{"compound": "TiMoC", "space_group": "#156", "method": "SevenNet-l3i5 (machine-learned potential)", "shear modulus (Hill average) [GPa]": 82.66, "Young's modulus (Hill average) [GPa]": 218.5, "elastic constant C11 [GPa]": 310.3, "elastic constant C12 [GPa]": 108.4, "elastic constant C13 [GPa]": 167.9, "elastic constant C33 [GPa]": 352.3}